Within r2SCAN+rVV10 and r2SCAN, Ba2Se2SiTe2 [P21/m, #11] is found to have a dimensionless Fröhlich hole–phonon coupling constant of 2.02, a binding energy E_pol of a hole polaron of 35 meV, a hole polaron effective mass of 0.95 mₑ and a mean longitudinal optical phonon energy of 17 meV.

Within r2SCAN+rVV10 and r2SCAN, Ba6S2Se3Te [C2/m, #12] is found to have a dimensionless Fröhlich hole–phonon coupling constant of 2.59, a binding energy E_pol of a hole polaron of 63 meV, a hole polaron effective mass of 1.1 mₑ and a mean longitudinal optical phonon energy of 23 meV.

Within r2SCAN, CuNb3O8 [P21/c, #14] is found to have a dimensionless Fröhlich hole–phonon coupling constant of 4.50 and a mean longitudinal optical phonon energy of 66 meV.

Within r2SCAN+rVV10 and r2SCAN, C8H6CdClN3O3S [P21, #4] is found to have a dimensionless Fröhlich hole–phonon coupling constant of 5.04, a binding energy E_pol of a hole polaron of 172 meV and a mean longitudinal optical phonon energy of 31 meV.

Within r2SCAN+rVV10 and r2SCAN, Ba2GeS5 [Cm, #8] is found to have a dimensionless Fröhlich hole–phonon coupling constant of 3.67, a binding energy E_pol of a hole polaron of 80 meV and a mean longitudinal optical phonon energy of 21 meV.

Within r2SCAN+rVV10 and r2SCAN, La4N2S2Se [C2/m, #12] is found to have a dimensionless Fröhlich hole–phonon coupling constant of 1.99, a binding energy E_pol of a hole polaron of 83 meV, a hole polaron effective mass of 1.3 mₑ and a mean longitudinal optical phonon energy of 40 meV.

BaO6TaV [P3, #143] was studied in r2SCAN, where its dimensionless Fröhlich hole–phonon coupling constant equals 4.26, its binding energy E_pol of a hole polaron equals 269 meV, its hole polaron effective mass equals 5.9 mₑ and its mean longitudinal optical phonon energy equals 59 meV.

Ti2FeNiSb2 [R3m] was studied in r2SCAN, where its dimensionless Fröhlich hole–phonon coupling constant equals 0.354, its binding energy E_pol of a hole polaron equals 14 meV, its hole polaron effective mass equals 1.3 mₑ and its mean longitudinal optical phonon energy equals 41 meV.

Within r2SCAN, CaP2S6 [C2/c] is found to have a dimensionless Fröhlich hole–phonon coupling constant of 2.92, a binding energy E_pol of a hole polaron of 93 meV, a hole polaron effective mass of 3.7 mₑ and a mean longitudinal optical phonon energy of 30 meV.

CdBeTe2 [Pna21] was studied in r2SCAN+rVV10 and r2SCAN, where its dimensionless Fröhlich hole–phonon coupling constant equals 0.617, its binding energy E_pol of a hole polaron equals 16 meV and its mean longitudinal optical phonon energy equals 25 meV.

Ca2GaNbO6 [C2/m] was studied in r2SCAN, where its dimensionless Fröhlich hole–phonon coupling constant equals 4.18, its binding energy E_pol of a hole polaron equals 333 meV and its mean longitudinal optical phonon energy equals 75 meV.

Within r2SCAN, sodium indium tungstate [P2/c, #13] is found to have a dimensionless Fröhlich hole–phonon coupling constant of 5.28, a binding energy E_pol of a hole polaron of 370 meV and a mean longitudinal optical phonon energy of 66 meV.